Computed values

entrance-channel complex of the gas-phase NbHF<sub>4</sub> + AlH<sub>3</sub> → NbH<sub>2</sub>F<sub>3</sub> + AlH<sub>2</sub>F exchange reaction, singlet
functional: ωB97X-D3(BJ)
distance between the Nb and F atoms whose bond is broken in the reaction: 1.86 Å
MBO of the Nb–F bond that breaks in the reaction: 0.99
distance between the Al and H atoms whose bond is broken in the reaction: 1.72 Å
MBO of the Al–H bond that breaks in the reaction: 0.44
r(Nb–H) for the bond made in the reaction: 1.92 Å
Mayer bond order of the new Nb–H bond made by the reaction: 0.49